First-principles data

## Nb in place of one Ti atom 2.8 Å below the Si/Ti-terminated C54-TiSi2(131) surface, axes a < b < c
r2SCAN+rVV10 on rescaled rev-vdW-DF2 geometries results
remark: the same calculation in rev-vdW-DF2 missed its lab check on pure metals
substitution energy (Nb taken from solid Nb, Ti returned to solid Ti): -0.05 eV
segregation energy (from the like site 4.6 Å deep, negative if this site is favored): -0.01 eV